Mn (P4132) was studied in r2SCAN, where its calculated band-gap energy equals 0.00 eV. Measurements on Mn (P4132) find a band gap of 0 eV (β, metallic, no gap). Within RPBE, the MAX-phase niobium germanium carbide (0001) surface (slab: large) is found to have an O adsorption energy (RPBE) of -2.148 eV. WMn8Ni9Al18 (C2/m, No. 12) was studied in r2SCAN, where its largest atomic magnetic moment equals 3.13 μ_B, its J_s equals 0.60 T, its abs(P(E_F)) equals 2 % and its E(lowest non-FM order) − E(FM) equals 4 meV per magnetic atom. Within r2SCAN, the Al4C2SeS (112) surface (I-4, No. 82) (remark: may be polar) is found to have an E_surf of 2.01 J/m^2. CaBiS2I (C2/m, No. 12) was studied in an optimally tuned hybrid (PBE-based), where its tuned short-range exact-exchange admixture equals 46.8 % and its ⟨r²⟩ − ⟨r⟩² of the Wannier function used for tuning equals 2.86 Å². YRh2Si (P63/mmc, No. 194) was studied in r²SCAN+rVV10, where its shear modulus μ equals 80 GPa and its Young's modulus equals 209 GPa. Within r2SCAN, PdAl8Si7O28 (P1) is found to have a calculated band-gap energy of 0.94 eV. Rb2LiScCl6 (Fm-3m) was studied in r²SCAN+rVV10, where its shear modulus μ equals 17 GPa and its Young's modulus equals 42 GPa. Within r2SCAN, HfPt12Sn3 (P4/mmm, No. 123) is found to have a volumetric mass density of 18.36 g cm⁻³, an energy above the convex hull of competing phases of 0 meV atom⁻¹, a cohesive energy of 5.86 eV per atom and a D(E_F) of 0.26 per eV per atom. Within r2SCAN, the rhombohedral perovskite BiAlO3 (0001) surface is found to have an E_surf of 1.10 J/m^2. Cu8Sn (I4/mmm) was studied in r²SCAN+rVV10, where its average volume per atom equals 12.4 Å3/atom. Within r2SCAN, the SrSb2 (10-2) surface (P21/m, No. 11) is found to have a r2SCAN molecular adsorption energy of H2O of -0.99 eV. The (10-10) surface of SrZnOSe (P63mc) was studied in r2SCAN (remark: on (10−10), next to O and Zn), where its activation barrier E_a for H2(ads) dissociation calculated with the r2SCAN functional equals 0.73 eV, its E_a(H2(g) dissociative adsorption, r2SCAN) equals 0.658 eV, its r²SCAN co-adsorption energy of adjacent H2 fragments equals -0.52 eV and its E_TS for H2 dissociation in r2SCAN equals 0.66 eV. GdCuZn2 (Cmcm, No. 63) was studied in r²SCAN+rVV10, where its formation energy from the elements equals -0.32 eV per atom. Cd substituting for In (Cd_In) in In4As3P (Pmm2, No. 25) was studied in the study of a defect (r²SCAN+rVV10, against HSE06's band edges), where its defect formation energy at mid-gap under the most favorable growth conditions equals 0.48 eV and its mid-gap defect formation energy minimised over sites and allowed chemical potentials equals 0.48 eV. Sr2H3I (P-3m1, No. 164) was studied in r²SCAN+rVV10, where its average volume per atom equals 19.5 Å3/atom.